At the hybrid DFT (HSE06) level, the (0001) surface of CdO [P63/m] (3.7 Å film) shows an electron affinity of 3.90 eV.
At the PET-OMAD-S (machine-learned potential) level, hexagonal Ga₂Pd₄LaCa [P-6m2] (remark: without LO-TO splitting) shows a highest zone-center phonon of 209 cm-1.